## Cd2Zn3SSe4 (space group R3m), Ga substituting for Cd (next to 3 S and 1 Se), 1 in 8
HSE results
remark: doubtful
substitutional energy: 1.30 eV

## InTeS2 (11-20) surface (space group R-3m), d_slab = 5.7 Å
SevenNet-l3i5 (machine-learned potential) results
γ_surf: 0.23 J/m^2

## TiAl5 (010) surface (space group C2/m), d_slab = 4.3 Å
HSE results
remark: doubtful: it includes the strain energy of another functional's geometry
γ_surf: 0.93 J/m^2

## Ca2Ir5B4 (space group Fmmm), neutral iridium-site vacancy (site 1 of 3), relative to the pure elements, supercell of 44 atoms
r²SCAN results
E_f: 3.06 eV